Calculated properties

Compound, Space group, Theory, Remark, Excess enthalpy over a mechanical mixture of P-3m1 PtSTe and P-3m1 PtSeTe [meV/atom]
Pt6Se5STe6, P31m, rev-vdW-DF2, doubtful: it includes the strain energy of another functional's geometry, 1.237